{"formula": "clean Cu(100) single-crystal surface", "case": "ordered monolayer of the carboxylic acid C7H6O2 (R-COOH → RCOO* + ½ H2, R = phenyl)", "xc": "BEEF-vdW on rev-vdW-DF2 geometries", "remark": "not checked against measurements; a small difference, which magnifies errors", "differential reaction energy per molecule from 3.94 to 4.51 molecules/nm² (negative = favorable) [eV]": -1.2, "differential reaction energy per molecule from 4.51 to 5.26 molecules/nm² (negative = favorable) [eV]": 0.3}
{"formula": "amorphous Al2O3 with 7.2 OH per nm²", "case": "inhibitor layer of tris(dimethylamino)(methyl)silane (bound by SiMe(NMe2)3 + H* → SiC5H15N2* + C2H7N), 1.11 nm² cell", "xc": "optB88-vdW//r²SCAN+rVV10", "remark": "r2SCAN+rVV10 missed its lab check on layers' densities and losses; one patch of a glass that a learned potential made; the full layer is bonded otherwise than a lone molecule; the slab has a lower form", "incremental reaction energy per molecule from 0.9 to 1.8 molecules per nm² [eV]": -1.53, "incremental reaction energy per molecule from 1.8 to 2.7 molecules per nm² [eV]": -0.38}
{"formula": "bare W(110)", "case": "ordered monolayer of the sulfonic acid C4H10O3S (R-SO3H → RSO3* + ½ H2, R = butyl)", "xc": "BEEF-vdW on rev-vdW-DF2 geometries", "remark": "not checked against measurements; a small difference, which magnifies errors", "differential reaction energy per molecule from 3.54 to 4.04 molecules/nm² (negative = favorable) [eV]": -2.9, "differential reaction energy per molecule from 4.04 to 4.72 molecules/nm² (negative = favorable) [eV]": -2.0}
{"formula": "clean Ru(0001) single-crystal surface", "case": "ordered monolayer of the sulfonic acid C4H10O3S (R-SO3H → RSO3* + ½ H2, R = butyl)", "xc": "optB88-vdW on rev-vdW-DF2 geometries", "remark": "not checked against measurements; a small difference, which magnifies errors", "differential reaction energy per molecule from 3.17 to 3.97 molecules/nm² (negative = favorable) [eV]": -2.2, "differential reaction energy per molecule from 3.97 to 4.54 molecules/nm² (negative = favorable) [eV]": -2.6}